First-principles data

When an O atom (bonded to 1 In and 2 Ga; 2.97 Å from the defect) at an O vacancy (charge +2; the missing O was bonded to 2 In and 1 Ga; nearest metals In at 1.9 Å, In at 2.5 Å, Ga at 2.7 Å, Ga at 3.4 Å and In at 3.8 Å) in amorphous InGaZnO<sub>4</sub> with a low mass density of 4.75 g cm⁻³ is calculated with LAK on r²SCAN geometries (remark: such values missed their lab check; a learned potential made the glass), the C_Q (e²qQ/h) of ¹⁷O is 4.30 MHz.